Calculated properties

Q: What does PBE0-D3(BJ)/SMD//B3LYP-D4 give for the aqueous oxidation of the Si-Si bond of SiH2(OH)-SiH2CH3 (a cluster model of carbon-doped silicon) by H2O2 (stepwise oxidative pathway, 1 M etchant, 3 added explicit waters) (remark: this method missed its lab check)?
A: The activation free energy at 25 °C (largest rise from the reactants or any earlier minimum) is 97.8 kJ mol⁻¹ and the log10 k (Eyring, per bond, k in s⁻¹, 25 °C, 1 M etchant) is -4.3.

Q: What does DLPNO-CCSD(T)/CBS//B3LYP-D4 plus ωB97M-V/SMD solvation give for the Si–C bond-breaking reaction between H2O and the organosilicate low-k model compound Si(OH)₂F-CH₃ in the aqueous phase (alternative associative route rather than the lowest found, in neat water with 3 additional explicit waters) (remark: this method missed its lab check)?
A: The activation free energy at 25 °C (largest rise from the reactants or any earlier minimum) is 198.8 kJ mol⁻¹.

Task: estimate the r²SCAN-D4/SMD//B3LYP-D4 result for water attack on cluster-modeled SiO₂ (Si(OSiH₃)(OH)F-OSiH₃) with Si-O bond rupture in aqueous solution (associative mechanism, in pure water, 3 extra water molecules treated explicitly) (remark: this method missed its lab check).
Answer: activation free energy at 25 °C (largest rise from the reactants or any earlier minimum) 49.3 kJ mol⁻¹ and decadic logarithm of the Eyring–Polanyi rate per bond in s⁻¹ at 25 °C in neat water 4.2

Task: estimate the ωB97M-V/SMD//B3LYP-D4 result for NH₃-assisted hydrolysis of the Si–O bond in Si(CH₃)₃-OSiH₃ (a low-k organosilicate cluster model) in aqueous solution (3 added explicit waters, c(etchant) = 1 mol/L, associative path instead of the lowest path located) (remark: this method missed its lab check).
Answer: activation free energy at 25 °C (largest rise from the reactants or any earlier minimum) 95.0 kJ mol⁻¹

Q: What does PBE0-D3(BJ)/SMD//B3LYP-D4 give for NH₄⁺-assisted Sn–O cleavage by aqueous HF₂⁻ in the Sn(OH)₃-OSn(OH)₃ model of SnO₂ (with 3 extra waters treated explicitly, 1 mol L⁻¹ preassembled etchant, metal first coordinates the incoming group) (remark: this method missed its lab check; the metal has fewer neighbors than in many solids, so may react far more easily than its film; the metal may hold too few waters; ωB97M-V's barriers on metals are below measured ones; forms with a further bridge, which can be much lower, were left out)?
A: The activation free energy at 25 °C (largest rise from the reactants or any earlier minimum) is 47.4 kJ mol⁻¹ and the common logarithm of the transition-state theory (TST) rate per bond per second with 1 molar pre-associated etchant at 25 °C is 4.5.

Q: What does ωB97M-V/C-PCM//B3LYP-D4 give for aqueous-phase Ge–O bond cleavage by H2O in the Ge(OH)₂F-OSiH₃ model cluster for the oxide of SiGe (associative mechanism, in pure water, 3 extra water molecules treated explicitly) (remark: this method missed its lab check)?
A: The activation free energy at 25 °C (largest rise from the reactants or any earlier minimum) is 26.2 kJ mol⁻¹ and the decadic logarithm of the Eyring–Polanyi rate per bond in s⁻¹ at 25 °C in neat water is 8.2.

Q: What does r²SCAN-D4/SMD//B3LYP-D4 give for the Si–H bond-breaking reaction of the model silicon cluster SiH(SiH₃)₂-H with HF₂⁻ in water (1 M etchant, 3 more waters treated explicitly, associative channel) (remark: this method missed its lab check)?
A: The activation free energy at 25 °C (largest rise from the reactants or any earlier minimum) is 67.4 kJ mol⁻¹ and the log10 k (Eyring, per bond, k in s⁻¹, 25 °C, 1 M etchant) is 1.0.

Task: estimate the ωB97M-V/SMD//B3LYP-D4 result for the aqueous cleavage of the Si-O bond of SiF3-OGe(OH)3 (a cluster model of SiGe's oxide) by water (helped by H3PO4) (3 added explicit waters, c(etchant) = 1 mol/L, associative path instead of the lowest path located) (remark: this method missed its lab check).
Answer: activation free energy at 25 °C (largest rise from the reactants or any earlier minimum) 45.5 kJ mol⁻¹

Q: What does ωB97M-V/SMD//B3LYP-D4 give for HF-induced Si–N bond breaking in water at the SiH-NH vertex of a Si₄(NH)₆ cage that represents silicon nitride and carries H at its remaining vertices (1 M etchant, 3 more waters treated explicitly, associative channel) (remark: this method missed its lab check; ωB97M-V's Si-N barriers are far below those from measured etch rates)?
A: The activation free energy at 25 °C (largest rise from the reactants or any earlier minimum) is 18.4 kJ mol⁻¹, the log10 k (Eyring, per bond, k in s⁻¹, 25 °C, 1 M etchant) is 9.6 and the common logarithm of the per-bond second-order rate constant k2 in L mol⁻¹ s⁻¹ (Eyring theory, 25 °C, infinite dilution) is 9.6.

Task: estimate the PBE0-D3(BJ)/SMD//B3LYP-D4 result for Si–O bond cleavage in Si(OSiH₃)₂(OH)-OSiH₃ (SiO₂ cluster model) by HF with HCl in aqueous solution (with 3 extra water molecules treated explicitly, 1 mol L⁻¹ preassembled etchant, via an associative pathway) (remark: this method missed its lab check).
Answer: activation free energy at 25 °C (largest rise from the reactants or any earlier minimum) 72.5 kJ mol⁻¹ and common logarithm of the transition-state theory (TST) rate per bond per second with 1 molar pre-associated etchant at 25 °C 0.1

Q: What does ωB97M-V/C-PCM//B3LYP-D4 give for the aqueous cleavage of the Sn-O bond of Sn(OH)3-OSn(OH)2CH3 (a cluster model of a tin-oxo resist) by HF with H3O⁺ (with 3 extra waters treated explicitly, 1 mol L⁻¹ preassembled etchant, metal first coordinates the incoming group) (remark: this method missed its lab check; the metal has fewer neighbors than in many solids, so may react far more easily than its film; the metal may hold too few waters; ωB97M-V's barriers on metals are below measured ones; forms with a further bridge, which can be much lower, were left out)?
A: The activation free energy at 25 °C (largest rise from the reactants or any earlier minimum) is 37.1 kJ mol⁻¹ and the common logarithm of the transition-state theory (TST) rate per bond per second with 1 molar pre-associated etchant at 25 °C is 6.3.

Q: What does LC-ωPBE-D3(BJ)/SMD//B3LYP-D4 give for the oxidation of the Ge–Si bond in the SiGe cluster model GeH(OH)₂-SiH₃ by HO₂⁻ in water (stepwise oxidative pathway, 1 M etchant, 3 added explicit waters) (remark: this method missed its lab check; ωB97M-V's barriers for Ge and SiGe are far above those from measured etch rates)?
A: The activation free energy at 25 °C (largest rise from the reactants or any earlier minimum) is 65.6 kJ mol⁻¹ and the log10 k (Eyring, per bond, k in s⁻¹, 25 °C, 1 M etchant) is 1.3.